Computed values

beta-nickel diphosphate / sX-LDA (remark: not the ground state) / largest single-site spin moment (m_max): 1.850 μB
Rh5Sn7 [I4mm] / OFR2 / mean density of states in a window of roughly ±0.4 eV centred on EF: 0.426 states/eV per atom
Pt₂AuGa₂(100) slab [P4/mbm, #127], 14.8 Å film / r2SCAN / mean density of states in a window of roughly ±0.2 eV centred on EF: 0.246 states/eV per atom
PtAgBi₆(112̄0) slab [R3̄, #148], 10.5 Å film / PBEsol / calculated energy gap: 0.00 eV
Ga₄GeSb₂Se [I4̄2m, #121], bismuth substitutional on antimony, 1 in 10 / HSE06 / calculated widest DOS gap near the Fermi level EF: 0.663 eV / calculated ε(lowest unoccupied) − ε(highest occupied): 0.663 eV
SnGe2Se2Te [Cmc21] / PET-OMat-S (machine-learned potential) / cell volume per atom: 28.6 A^3/atom
Fe₃Pt₂Ni [C2/m, #12] / BLYP (remark: doubtful: it includes the strain energy of another functional's geometry) / formation enthalpy: -0.10 eV per atom
Mn6BGe2 [P-62m] / MACE-MPA-0 (machine-learned potential) / cell volume per atom: 11.7 A^3/atom
Heusler MnCo₂Si, gold substitutional on manganese, 1 in 8 / r2SCAN+rVV10 / mean density of states in a window of roughly ±0.4 eV centred on EF: 0.294 states/eV per atom / net spin magnetisation per cell: 39.99 μB / largest single-site spin moment (m_max): 3.258 μB
Cd₅HgS₃Te₂Se [Cm, #8] / GLLB-SC / average electron effective mass: 0.10 mₑ
Be2SnGeP4 [I-4], (100) surface, 5.3 Å film / LDA (remark: doubtful: the cells may differ in a second way, such as a distortion that only some of them made, so their differences needn't come from the stated change) / calculated energy gap: 0.22 eV
Li₂BaCaP₂ [P3̄m1, #164], strontium substitutional on barium, 1 in 4 / r2SCAN / substitution energy E_sub: -0.02 eV
Hf₂RuSi₂ [C2/m, #12], neutral hafnium monovacancy (15-fold site), 30-atom cell / r2SCAN+SOC / mean density of states in a window of roughly ±0.4 eV centred on EF: 0.465 states/eV per atom
Pd₂In₃ [P3̄m1, #164], platinum substitutional on palladium, 1 in 12 / SevenNet-0 (machine-learned potential) / substitution energy E_sub: -0.01 eV
W3Mo3Cr2N8 [P3m1], C substituting for N (site 8 of 8), 4.17% C / TASK / mean density of states in a window of roughly ±0.4 eV centred on EF: 0.441 states/eV per atom
MgZn₆S₇ [R3m, #160], arsenic substitutional on sulfur (site 7 of 7), 1 in 21 / r2SCAN+D4 / net spin magnetisation per cell: 1 μB / largest single-site spin moment (m_max): 0.372 μB